With PBEsol on r2SCAN geometries, we obtain for one impact of a neutral 50 eV Ar atom on initially bare Si(100), with buckled dimers (p(2×2)), after adding 13.5 F per nm² (incident at 30° from the normal, on a line that passes 1.53 Å from F 1.0 Å above the top and 1.74 Å from F 0.9 Å above the top, slab at 0 K) (remark: not checked against measurements; a longer run might end differently; one trajectory, not a mean) a lasting energy change (of the relaxed slab and whatever left it, at rest, over the untouched slab and the free projectile) of 4.99 eV. Calculations on Cd_Al in yttrium aluminum nitride (YAl3N4) (Cm) (chemically ordered alloy, 2a site, 4 N neighbors, mean bond length 1.96 Å) with DD-RSH-CAM yield a distance from the Cd atom to its nearest neighbour, N (charge +1) of 2.22 Å, a displacement of the Cd atom from the lattice site (charge +1) of 0.16 Å, a distance from the Cd atom to its nearest neighbour, N (charge 0) of 2.21 Å, a displacement of the Cd atom from the lattice site (charge 0) of 0.19 Å, a distance from the Cd atom to its nearest neighbour, N (charge -1) of 2.24 Å and a displacement of the Cd atom from the lattice site (charge -1) of 0.06 Å. With HSE06 ΔSCF, we obtain for a Si atom (bonded to 3 O at 1.58 to 1.68 Å and 1 Si at 2.33 Å; 1.4 Å from the defect's centre; 1.6 Å into the amorphous SiO2 from the interface) at an O vacancy (charge 0; 2.0 Å into the amorphous SiO2 from the interface) in a stack of SiO2 on 4H-SiC(11-20) (remark: atoms' shifts narrowly missed their lab check; one small model of the interface; the frozen core made Si's shifts 12% too large in test molecules; includes this model's interface dipole) a core-level Si 2p binding-energy shift (relative to the mean line inside the 4H-SiC without the defect) of 1.19 eV. With DD-PBE0 on HSE06 geometries, we obtain for the (O_C–Be_C) defect complex in diamond (carbon) (charge -1, spin 1/2, about Cs symmetry, nucleus: C with 3 C at 1.48 to 1.49 Å, with the most spin) an isotropic ¹³C hyperfine coupling a of 153 MHz, an axial ¹³C hyperfine coupling b (A∥ = a + 2b) of 78.2 MHz and a net spin on the atom (in its Voronoi cell) of 0.661 electrons. Calculations on SiH3N(CH3)2(ad) → SiH2N(CH3)2(ad) + H(ad) on RuSi(110) (CsCl prototype, Ru/Si-terminated) with N(CH3)2 precoverage 4.1 nm⁻² (A = 0.97 nm²) with RPBE//rev-vdW-DF2 (remark: the surface itself rearranges; the layer rearranges into a higher form than its reference, and a lower one may exist; a pose with a barely broken bond is lower; an adsorbed state may be short-lived; an earlier saddle may be higher; the reactant is unbound in this method, so this means little; the top lies below the separated reactants or products) yield an activation barrier from the adsorbed reactant of -0.07 eV. Calculations on interstitial oxygen in low-density amorphous InGaZnO4 (5.24 g/cm³) (at a site where it rests at charge 0 as a peroxide ion, with O bonded to Ga at 1.93 Å, Zn at 2.25 Å, In at 2.48 Å, and O bonded to Zn at 2.11 Å, In at 2.15 Å, Zn at 2.38 Å) with HISS (remark: a learned potential made the glass; not checked against measurements, and a related check on crystals missed; a single hole may be bound too weakly; one site in one model; includes a lasting rearrangement of the glass; a lower form of another sort isn't counted) yield a transition level below conduction band (-1/-2) of 2.23 eV and a transition level above valence band (-1/-2) of 1.31 eV. With HSE06 on r2SCAN+rVV10 geometries, we obtain for a free-standing (010) film of 6 cation layers cut from non-polar orthorhombic (Pbcn) ZrO2 (indexed on a 5.0 × 5.6 × 5.2 Å cell, with 2 H2O taken up on each face per 26 Å² cell) (remark: the same calculation in r2SCAN+rVV10 missed its lab check; the Pbcn crystal isn't quite a minimum; it may have no barrier to the lower form; only metastable) a surface energy (mean of both faces, relative to the crystal and free H2O at 0 K) of 0.01 J/m2. With LAK on r2SCAN geometries, we obtain for a Ga atom (bonded to 5 O; 3.92 Å from the defect) at an O vacancy (charge 0; the missing O was bonded to 2 In and 1 Ga; nearest metals In at 1.8 Å, Ga at 1.8 Å, In at 2.5 Å, Ga at 3.6 Å and Ga at 3.6 Å) in amorphous In-Ga mixed oxide with a molar In-to-Ga ratio of 1:2 (remark: such values missed their lab check; a learned potential made the glass) a quadrupole coupling C_Q of ⁷¹Ga of 16.8 MHz. Calculations on diffusion of the pair of substitutional Si and a vacancy on Cu sites along the (101)[010] symmetric tilt grain boundary in θ-CuAl2 with GGA-PBEsol (remark: not checked against measurements; a path might leave an antisite behind; a lower structure of the clean boundary exists; a lower path may exist) yield a migration barrier (along [010]) of 1.52 eV, a migration barrier (along [-101]) of 1.52 eV, a migration barrier in the easiest direction minus the bulk's of 0.49 eV and a migration barrier in the easiest direction minus the bulk's, plus the segregation energy of 0.47 eV. With ωB97M-V without VV10//ωB97X-D3(BJ), we obtain for gaseous SbCl2(OSiMe3) (name: dichloro(trimethylsiloxo)antimony) a dipole moment of 1.85 D. Calculations on the [VOF(OH)(H2O)3]/[VF(OH)3(H2O)]⁻ + H2O couple in water with LC-ωPBE-D3(BJ)/SMD//B3LYP-D4 with no outer waters and a literature proton hydration energy (remark: the same calculation in ωB97M-V/SMD missed its lab check; the method's mean absolute error on like measurements is 0.44 V) yield a standard reduction potential vs SHE of -0.01 V. Calculations on an O atom (bonded to 2 In, 1 Ga and 1 Zn at 1.82 to 2.40 Å) in amorphous In-Ga-Zn oxide (In:Ga:Zn = 2:1:1) (defect-free, quenched sample 8) with r2SCAN with semicore states (remark: such values missed their lab check; a learned potential made the glass) yield a quadrupole coupling C_Q of ¹⁷O of -3.15 MHz. Calculations on an ordered monolayer of the silanetriol C11H24O3Si (O-H* + R-Si(OH)3 → O-Si(OH)2R* + H2O, R = undec-10-enyl) on 4H-SiC(0001) with one OH on every top-layer Si atom (packing density 4.88 molecules/nm², 2 per supercell) with rev-vdW-DF2 (remark: this kind of calculation missed its lab check; on the hexagonally stacked one of this polytype's two terraces; such tilts were far too large; the silanes aren't cross-linked) yield a mean tilt of the tails from the surface normal of 25.5 degrees. With r2SCAN+rVV10 on rev-vdW-DF2 geometries, we obtain for an ordered monolayer of the phosphonic acid C11H26NO3P (R-PO(OH)2 → RPO3H* + ½ H2, R = 11-aminoundecyl) on bare (111)-oriented silver surface (packing density 3.97 molecules/nm², 2 per supercell) (remark: this kind of calculation missed its lab check; such changes were mostly too negative) a change in work function on coating of -1.05 eV. Calculations on O-deficient orthorhombic Pca2_1 ZrO2 with uncompensated vacancies on 3.12% of the O sites (lattice-matched to the (111) plane of the polar phase at +2% biaxial strain, in its own lowest-energy orientation, Zr32O62 supercell) with r²SCAN (remark: not checked against measurements) yield an energy relative to the polar Pca21 film of 0.2 meV per formula unit. With DD-PBE0, we obtain for Cl at an interstitial site in amorphous Ga-Zn oxide (Ga:Zn = 2:1 at. ratio) (site where it sits as a chloride ion in charge state -1, Cl bonded to two Zn atoms at 2.31 and 2.40 Å, EF at the CBM, relative to ½Cl2) (remark: a learned potential made the glass; not checked against measurements; one site in one model) a formation energy (charge -1) of -2.03 eV. With harmonic transition-state theory on RPBE//rev-vdW-DF2, we obtain for H atom transfer from adsorbed CH3CH2CH2 to the Al-terminated NiAl(100) surface, leaving CH3CHCH2* (remark: the barrier may be too low, as DFT didn't follow the whole path) a log10 of the forward rate constant in s⁻¹ (200 °C) of 3.1, a log10 of the forward rate constant in s⁻¹ (300 °C) of 4.8, a log10 of the forward rate constant in s⁻¹ (400 °C) of 6.1 and a log10 of the backward rate constant in s⁻¹ (300 °C, per site at unit coverages) of 2.7. Calculations on randomly located nickel vacancy defects (V_Ni) in trinickel aluminide (Pm-3m) (5.8 per 100 lattice sites, i.e. 8% of the Ni sublattice, ferromagnetic initialization, static lattice, directionally averaged, two-current model) with LDA + Kubo-Greenwood on PBEsol geometries (remark: spin mixing could raise it; spin-orbit coupling, which is left out, would probably raise it; any ferromagnetism of this host is weak, and may not be real) yield a residual resistivity of 37.9 μΩ cm and a residual resistivity per defect concentration of 6.6 μΩ cm per % of sites. Calculations on a Zr atom (bonded to 6 O at 1.96 to 2.52 Å; 1.8 Å from the defect's centre; 2.3 Å into the amorphous Hf0.5Zr0.5O2 from the interface) at an O vacancy (charge +2; 2.7 Å into the amorphous Hf0.5Zr0.5O2 from the interface) in a stack of amorphous Hf0.5Zr0.5O2 on an amorphous SiO2 substrate with PBEsol ΔSCF on HSE06 geometries (remark: atoms' shifts narrowly missed their lab check; one small model of the interface; includes a wider rearrangement of the stack; atoms move off their sites) yield a core-level Zr 3d binding-energy shift (relative to the same atom without the defect) of 0.29 eV, an initial-state part of the Zr 3d shift (relative to the same atom without the defect) of 0.23 eV and a final-state (screening) part of the Zr 3d shift (relative to the same atom without the defect) of 0.06 eV. Calculations on an O atom (neighbours Ga at 1.81 Å (which has 4 O), Ga at 1.89 Å (5 O), Ga at 2.19 Å (5 O)) in amorphous Ga2O3 (defect-free, quenched sample 6, 1 eV broadening, energy scale calibrated to ZnO's measured peak) with r2SCAN with a full core hole (remark: not checked against measurements; a learned potential made the glass) yield a peak cross-section of the O K-edge absorption (1st of 3 peaks) of 0.96 Mb, a peak cross-section of the O K-edge absorption (2nd of 3 peaks) of 0.71 Mb and a peak cross-section of the O K-edge absorption (3rd of 3 peaks) of 0.80 Mb. With HSE, we obtain for the (V_O–La_Hf) defect complex in HZO (Pc) (polar orthorhombic phase, Hf and Zr in alternate (001) planes, charge 0, spin 1/2, on the O site with 2 Hf and 1 Zr at a mean 2.11 Å, about C1 symmetry, nucleus: Zr with 7 O at 2.04 to 2.27 Å, 3.53 Å from the atom with the most spin) a quadrupole coupling eQVzz/h of ⁹¹Zr of 21.5 MHz, a field-gradient asymmetry η of 0.51, a net spin on the atom (in its Voronoi cell) of 0.007 electrons, a net s spin on the atom (in its PAW sphere) of 0.002 electrons and a net d spin on the atom (in its PAW sphere) of 0.004 electrons. Calculations on Bi_Dy in dysprosium(III) oxide (Ia-3) (8a site, CN = 6 (O), d_avg = 2.28 Å) with DD-RSH-CAM (remark: spin-orbit coupling matters here, and is left out; the host's gap may be too wide; 4f levels left out) yield a transition level above valence band (+2/0) of 2.95 eV, a transition level below conduction band (+2/0) of 3.78 eV, a transition level above valence band (0/-2) of 5.72 eV and a transition level below conduction band (0/-2) of 1.01 eV. With transition-state theory on r2SCAN+rVV10, we obtain for the etch step (*O)3Si(OH) + H2O(g) → (*O)2Si(OH)2 + *OH (H2O breaking the Si-O back bond) on α-quartz SiO2(10-10) with 7.6 vicinal silanols per nm² (1.31 nm² cell) (remark: this method missed its lab check on barriers) a log10 of the rate of crossing the barrier in s⁻¹ (from the gas at 1 Torr, per free site, 25 °C) of -20.8, a log10 of the rate of crossing the barrier in s⁻¹ (from the gas at 1 Torr, per free site, 250 °C) of -11.1, a log10 of the rate of crossing the barrier in s⁻¹ (from the gas at 1 Torr, per free site, 600 °C) of -5.8, a log10 of the rate constant of crossing the barrier in s⁻¹ (from the adsorbed state, 25 °C) of -20.1, a log10 of the rate constant of crossing the barrier in s⁻¹ (from the adsorbed state, 250 °C) of -6.2 and a log10 of the rate constant of crossing the barrier in s⁻¹ (from the adsorbed state, 600 °C) of 1.2. Calculations on Ge_In at the In core of the Lomer edge dislocation in indium(III) phosphide (F-43m) (Burgers vector 1/2⟨110⟩, line along ⟨110⟩, glide plane (001), core structure: 5/7 ring, one defect per 16.7 Å of line) with HSE06 on r2SCAN geometries (remark: the same calculation in r2SCAN missed its lab check in Si; includes the potential of a charged line, which depends on the cell; the crystal between the cell's cores is strongly sheared) yield a binding energy to the dislocation (positive if they attract, Fermi level 0.59 eV above the valence band) of 1.29 eV and a binding energy to the dislocation (positive if they attract, Fermi level 0.91 eV above the valence band) of 1.29 eV.